{"compound": "triclinic C20H8CoN6S8", "space_group": "P-1, #2", "method": "r2SCAN+rVV10", "mean Bader basin volume V_Bader of Co [Å3]": 11.9, "mean Bader basin volume V_Bader of C [Å3]": 10.4, "mean Bader basin volume V_Bader of N [Å3]": 20.2, "mean Bader basin volume V_Bader of H [Å3]": 6.2, "mean Bader basin volume V_Bader of S [Å3]": 23.0}
{"compound": "K8Sb2Po", "space_group": "Immm", "method": "r2SCAN+rVV10", "mean Bader basin volume V_Bader of K [Å3]": 25.7, "mean Bader basin volume V_Bader of Sb [Å3]": 75.2, "mean Bader basin volume V_Bader of Po [Å3]": 76.8}